1. hexagonal Ba1 Cu1 Ga1 [#187], on the lattice of BaPdGa: GGA-PBEsol (remark: doubtful) directionally averaged bare plasma frequency 4.394 eV, intraband plasma frequency ω$_{p}$ (E ∥ ab) 4.455 eV